Calculations on the cyclo[CCCH2CH2CCCH2CH] surface species on rhodium (211) with rev-vdW-DF2 yield a d_min(C–Rh), adsorbate C to surface Rh of 2.02 angstrom and a r_max(C–C), adsorbate-internal bonds of 1.58 angstrom.